| crystal | symmetry | case | theory | remark | surface energy per unit area [J m⁻²] |
|---|---|---|---|---|---|
| K5CuSb2 | R-3m, #166 | (10-10) surface, 5.1 Å film | PET-OMat-S (machine-learned potential) | - | 0.23 |
| Zr2CoGe2 | C2/m, #12 | (010) surface, 5.9 Å film | SevenNet-0 (machine-learned potential) | - | 1.84 |
| SrSnS2 | Pmn2_1, #31 | (100) surface, 10.4 Å film | HISS | doubtful: it includes the strain energy of another functional's geometry | 0.58 |
| Ga2Al3P3Sb2 | Imm2, #44 | (100) surface, 8.1 Å film | PET-OMat-S (machine-learned potential) | - | 0.59 |
| MgBeZn2O4 | I-42m, #121 | (100) surface, 4.4 Å film | BEEF-vdW | doubtful: it includes the strain energy of another functional's geometry | 2.62 |
| TiSi | Cmcm | (010) surface, 14.0 Å film | HSE06 | doubtful: it includes the strain energy of another functional's geometry | 2.11 |
| Zr4N5 | C2/m, #12 | (001) surface, 13.6 Å film | HSE06 | doubtful: it includes the strain energy of another functional's geometry | 1.36 |
| Fe2Ni7 | P-31m, #162 | (0001) surface, 6.0 Å film | r2SCAN+rVV10 | doubtful: it includes the strain energy of another functional's geometry | 2.31 |
| Sc3Te2Se2 | C2/m, #12 | (110) surface, 11.1 Å film | HSE06 | doubtful: it includes the strain energy of another functional's geometry | 0.60 |
| ScHf2Si2 | P4/mbm, #127 | (100) surface, 10.5 Å film | HSE03+SOC | doubtful: it includes the strain energy of another functional's geometry | 2.17 |
| Ba2PtSi | R3m, #160 | (11-20) surface, 4.3 Å film | SevenNet-0 (machine-learned potential) | doubtful | 0.27 |
| KCO2H | Cmcm, #63 | (100) surface, 11.7 Å film | PBEsol | - | 0.26 |